Simulation summary

| compound | space group | system | theory | remark | result |
|---|---|---|---|---|---|
| germanium (100) surface in the 2×1 reconstruction with one hydrogen atom at each end of every dimer | - | etch step (*Ge)GeF3 + HF(g) + HF(g) → *GeH + GeF4(g) + HF(g) (HF breaking the last Ge-Ge back bond, with a second HF as the proton's relay; once the site has reacted with 2 HF), simulation cell of 1.28 nm² | r2SCAN+rVV10 | its k-points omit Γ, so the gap may be too wide; may include the relief of strain in an etched pit; other bonds change too | E_HOMO − E_vac of the slab (after the step, any gaseous product desorbed) -4.80 eV; E_LUMO of the reacted slab (E_vac = 0, any gas product removed) -3.44 eV |
| a-In–Ga–Zn–O with cation ratio In:Ga:Zn = 5:1:6 | - | O atom (neighbours Ga at 2.02 Å (which has 4 O), Zn at 2.03 Å (4 O), In at 2.14 Å (5 O), In at 2.15 Å (5 O); 2.39 Å from the defect) at an O vacancy (charge 0; the missing O was bonded to 1 In, 1 Ga and 2 Zn; nearest metals Ga at 1.7 Å, In at 1.8 Å, Zn at 1.9 Å, Zn at 2.8 Å and Zn at 2.9 Å) | r2SCAN meta-GGA | not checked against measurements; a learned potential made the glass; with the core hole its sign may differ | initial-state O 1s core-level shift (CLS) from the mean O binding energy in the defect-free film 0.62 eV; defect-induced initial-state shift in the O 1s binding energy of the same atom 0.53 eV |
| first transition state in the aqueous cleavage of the Si-Si bond of Si(OH)3-SiH3 (a cluster model of silicon) by HF | - | 3 further explicit waters, etchant at 1 mol/L, associative path; at this point: Si-F forms and 2 H transfers | ωB97M-V/SMD//B3LYP-D4 | - | bond order (Wiberg) of the Si–Si linkage to the departing fragment 0.88; IAO partial charge of the central Si 1.55 e; IAO charge on the leaving Si 0.28 e; forming-bond Si–F Wiberg index 0.30 |
| clean Ru(0001) | - | band of the Mo-O stretch of O bonded to Mo and Ru (one mode per cell) at the reacting site after the step MoOCl4 → MoOCl3* + Cl*, in-plane cell area of 1.0 nm² | rev-vdW-DF2 | the product may have lower forms | average interatomic distance in the bonds that stretch 1.789 Å |
| cubic Ta | Im-3m | Ru_i migration | optB86b-vdW on r2SCAN geometries | the same calculation in r2SCAN missed its lab check; a lower path may be missing | energy of the highest transition state relative to the substitutional impurity 4.61 eV |
| ZnO | - | lithium at the zinc position (Li_Zn), charge -1, atom: Zn with 4 O at 1.93 to 2.01 Å, 3.2 Å from the defect | HSE06 ΔSCF on r2SCAN geometries | such values missed their lab check, which had only other elements | Zn 2p core-electron binding energy shift (ΔCEBE) relative to the pristine lattice -0.53 eV |
| monoclinic InGaZnO4 | P2/m | nitrogen at the oxygen position (N_O), Ga and Zn ordered in rows, charge -1, on the O site with 2 Ga at 1.90 Å and 2 Zn at 1.99 to 2.34 Å, atom: Zn with 1 N at 1.93 Å and 4 O at 2.00 to 2.48 Å, 1.9 Å from the defect | PBEsol ΔSCF on r2SCAN geometries | such values missed their lab check, which had only other elements | Zn 2p core-electron binding energy shift (ΔCEBE) relative to the pristine lattice -0.70 eV |
| 4H-SiC | - | carbon on the silicon site next to a silicon vacancy (C_Si–V_Si), 4H polytype, charge -1, Cs symmetry, local vibrational mode: the 2nd highest of 3, in a phonon gap | HSE06 at r2SCAN's lattice | its lab check passed, but had no case like this; the ground state's spin is unsure | harmonic wavenumber 721 cm-1 |